We ran HSE06 ΔSCF on r2SCAN geometries on a metal with a share of the trapped electrons at interstitial H (charge -1; with two electrons trapped on metals) in amorphous In-Ga-Zn-O (In:Ga:Zn = 3:1:2) (remark: not checked against measurements; a learned potential made the glass; most sites may ionize in a larger cell; some sites aren't minima in HSE06; most sites include a lasting rearrangement of the glass; most sites are probably less stable than at charge +1) and found that its scatter (1σ) of the core-level In 3d binding-energy shift (over 34 sites where that is In) is 0.33 eV.